Calculated properties

We ran GFN1-xTB (tight binding) on ordered Si0.5Ge0.5 in Cm (uniaxial strain ∥ [100]: -3%) (remark: doubtful: so small a gap may close between the k-points) and found that its calculated band gap is 0.07 eV. As measured, Si0.5Ge0.5 (alloy, amorphous) has an optical gap of 1.43 eV (film, hydrogenated a-Si,Ge:H, about 50 at.% Ge, magnetron sputtered, Tauc plot).
We ran HSE06@PBE on NaPSeTe in R3m and found that its calculated band gap is 1.20 eV.
When Ti2WNbO8 in Pm (ε_biax = -0.5% in the (001) plane) is calculated with RPBE, the calculated band gap is 0.00 eV.
When GeO in Pbcm is calculated with GLLB-SC, the calculated band gap is 3.75 eV.
When Tl5Cl9 in R-3c (under 6 GPa pressure) is calculated with DFT (LDA), the calculated band gap is 1.38 eV.
When CoVSi in F-43m is calculated with rSCAN, the calculated band gap is 0.80 eV.
When PtRu3 in Pm-3m is calculated with DFT (LDA), the calculated band gap is 0.00 eV.
When ordered Sn0.5Si0.5O2 in P21 (ε_biax = -1.5% in the (010) plane) is calculated with GLLB-SC, the calculated band gap is 5.10 eV.
When GaB3N2As2 in Pmm2 is calculated with LAK, the calculated band gap is 0.57 eV.
When Li6TaNbO16 in C2 is calculated with HSE06@PBE, the calculated band gap is 4.56 eV.
When MoMn in Cmmm (-1% uniaxial strain along [100]) is calculated with PW91, the calculated band gap is 0.00 eV.
When GaBP2 in P3m1 is calculated with DFT-HSE06, the calculated band gap is 1.08 eV.
We ran SCAN on AlScO3 in R3c and found that its calculated band gap is 5.29 eV.
We ran DFT (LDA) on MgMn2B2 in Cmmm and found that its calculated band gap is 0.00 eV.
When rutile TiO2 is calculated with HSE03, the calculated band gap is 3.10 eV. When it is measured, the band gap is 3.1 eV (rutile, bulk).
When AlGaIn2N4 in P3m1 (under 12 GPa pressure) is calculated with DFT-PBEsol, the calculated band gap is 0.75 eV.
When GeSi2 in C2/m (-4.5% biaxial strain in the (001) plane) is calculated with HSEsol, the calculated band gap is 0.33 eV.
We ran rev-vdW-DF2 on ordered W0.25Mo0.75O2 in P-6m2 (uniaxial strain ∥ [1-100]: -2%) and found that its calculated band gap is 0.64 eV.
We ran HSE06@PBE on a sheet of InTe and found that its calculated band gap is 2.31 eV.
We ran DFT-PBEsol on CdZnSi2O6 in R3 (-1.5% uniaxial strain along [1-100]) and found that its calculated band gap is 3.01 eV.
We ran HSE06@PBE on ZnSnSi2O6 in C2/c (+2.25% (100) biaxial strain, out-of-plane dimension fixed) and found that its calculated band gap is 4.30 eV.
When PbCd3 in R-3m is calculated with LAK, the calculated band gap is 0.00 eV.
When eta carbide (Fe2C) is calculated with DFT-r2SCAN, the calculated band gap is 0.00 eV.
When ordered CdSe0.5Te0.5 in P3m1 is calculated with DFT-PBE (remark: doubtful: the gap is so narrow that the bands may be crossed or inverted), the calculated band gap is 0.12 eV.